DFT results

r²SCAN predicts that the S vacancy paired with a Ta dopant on a W site in tungstenite (tungsten(IV) sulfide) (P6$_3$/mmc, #194) (2H phase, at the experimental lattice parameters, q = -1) has a 2-atom average of the S net atomic charge (Bader) at 3.9 Å from the defect center of -0.71 e and a 2-atom average of the W net atomic charge (Bader) at 4.1 Å from the defect center of 1.32 e.
r2SCAN on r2SCAN+rVV10 geometries predicts that an S atom (in F3S, which has no bond to the surface; bonded to 3 F) of reacted SF6 (split into F3S (with no bond to the surface) and 3 × F (on Cu)) on bare Cu(100) (coverage 0.99 per nm²) (remark: other products may be lower; a charge-transfer final state, so the main line may lie higher) has a QTAIM charge of S in the presence of the core hole, including the hole's charge of 1.93 e and a screening electrons gained by the adsorbate with the core hole (Bader count, which overstates charge transfer) of 0.98.